Computed values

compound & symmetry & case & theory & remark & result \\
\hline
Mg6YAg4 & P-6m2, no. 187 & manganese atom occupying a magnesium lattice site (Mn_Mg) (13-fold site), 1 out of 18 & DFT (LDA) & - & electronic density of states near the Fermi level (within about 0.4 eV) 0.479 states/eV per atom; spin polarization near E_F -10.14 %; total spin moment m_s of the cell 4.077 Bohr magnetons; largest single-site spin moment (m_max) 4.000 Bohr magnetons \\
thallium hexafluorogermanate & P-3m1, no. 164 & - & DFT-r2SCAN & - & calculated band-gap energy 5.23 eV \\
Rb2MnF5 & P4/mmm, no. 123 & neutral manganese vacancy (V_Mn), 32-atom host supercell & DFT-r2SCAN & - & total spin moment m_s of the cell 1.085 Bohr magnetons; largest single-site spin moment (m_max) 3.337 Bohr magnetons \\
MgLa3Pt2AuIn2 & Amm2 & Ag substituting for In, 1 in 8 & DFT-PBEsol & - & substitution energy E_sub 0.57 eV \\
KBaBi & P63/mmc & - & HSE12s & - & calculated direct band gap 0.307 eV \\
HfZr5C3O2 & Cm, no. 8 & - & DFT-r2SCAN & - & ρ_calc 7.753 g/cm³; mean nearest-neighbor separation 2.261 angstrom; unit cell dimension a 5.709 angstrom; length of lattice vector b 9.857 angstrom; cell length c 5.682 angstrom; β (conventional cell) 109.7 degrees \\
BaPdSbO6(11-20) slab & P312, no. 149 & 10.5 Å thick film & MACE-MPA-0 (machine-learned potential) & - & surface formation energy 0.85 J m-2 \\
Ga3AlAs3Sb & R3m & (11-20) surface, 10.2 Å film & HSEsol & - & calculated band-gap energy 1.11 eV \\
niobium(II) sulfide & P-3m1, no. 164 & gold atom occupying a niobium lattice site (Au_Nb), 1 out of 18 & PET-OMat-S (machine-learned potential) & - & substitution energy E_sub 2.67 eV \\
stibnite diantimony trisulfide & - & gold atom occupying an antimony lattice site (Au_Sb) (5-fold site), 1 out of 16 & DFT-HSE06 & doubtful: it includes the strain energy of another functional's geometry & substitution energy E_sub 1.84 eV \\
Ba2IrCuO6 & I4/m, no. 87 & - & DFT-PBEsol & not the ground state; doubtful: two programs disagree under PBEsol & electronic density of states near the Fermi level (within about 0.4 eV) 0.561 states/eV per atom; spin polarization near E_F 19.80 % \\
L12 Ni3Ge & Pm-3m & (311) surface, 5.3 Å film & DFT-HSE06 & doubtful: it includes the strain energy of another functional's geometry & surface formation energy 2.11 J m-2 \\
Zr6IrTe2 & P31m, no. 157 & tungsten atom occupying a zirconium lattice site (W_Zr) (14-fold site), 1 out of 18 & DFT-HSE06 & - & electronic density of states near the Fermi level (within about 0.4 eV) 0.467 states/eV per atom \\
TiGe3O8 & P2/m & - & DFT-HSE06 & - & calculated widest band gap in the vicinity of the Fermi level 3.098 eV; calculated ε(lowest unoccupied) − ε(highest occupied) 3.098 eV \\
Sr2AuBi & - & thin film exposing the (110) face, thickness ≈ 8 Å, Sb substituted for the outermost Bi & HSE12s+SOC & doubtful: so small a gap may close between the k-points & calculated band-gap energy 0.10 eV \\
SnSi4C(100) slab & Imm2, no. 44 & 3.6 Å thick film & DFT-r2SCAN & - & VBM depth below vacuum 5.12 eV \\
Ca4AuSnN2 & Amm2, no. 38 & - & DFT-r2SCAN & - & cell volume per atom 21.0 Å³/atom \\
Zr3ZnIn2 & P4/mmm, no. 123 & - & DFT-PBEsol & - & B_0 107 GPa \\
BaCaLa & P4/nmm, no. 129 & neutral antisite calcium on the lanthanum sublattice (Ca_La), 24-atom host supercell & DFT-PBEsol & - & electronic density of states near the Fermi level (within about 0.4 eV) 1.529 states/eV per atom \\
Co2Pt2NiAl(110) slab & P4mm, no. 99 & 7.6 Å thick film & DFT-HSE06 & - & electronic density of states near the Fermi level (within about 0.2 eV) 0.314 states/eV per atom; largest single-site spin moment (m_max) 2.497 Bohr magnetons \\
HfTa5W6 & Immm & (001) surface, 20.5 Å film & DFT-PBEsol & - & surface formation energy 3.12 J m-2 \\
Ta2Pt2SiGe & Pm, no. 6 & - & MACE-MPA-0 (machine-learned potential) & - & cell volume per atom 16.2 Å³/atom \\
Ga3Al3As5Sb & Pm, no. 6 & neutral arsenic vacancy (V_As) (site 5 of 5), 24 atoms per supercell, pure elements as reference & DFT-HSE06 & doubtful: it includes the strain energy of another functional's geometry & ΔE_f 4.12 eV \\
Mg3LaAl8 & P3m1, no. 156 & - & PET-OMat-S (machine-learned potential) & - & elastic constant C44 25.04 GPa; VRH Poisson's ratio 0.345 \\